DFT results

Nb₃Ge (niobium-germanium) in Cmcm was studied in PBEsol+DMFT, where its largest persistent d-electron local moment in the paramagnet equals 0.104 Bohr magnetons, its maximum instantaneous local moment of a d shell equals 1.734 Bohr magnetons and its quasi-particle mass in units of the bare band mass equals 1.111.